Simulation summary

propane adsorbed on α-cristobalite SiO2(101) with 4.9 single silanols per nm², coverage 0.61 per nm², intact / HSE06-D3//r2SCAN+rVV10 (remark: the same calculation in r2SCAN+rVV10 missed its lab check) / adsorption energy (negative if bound) -0.35 eV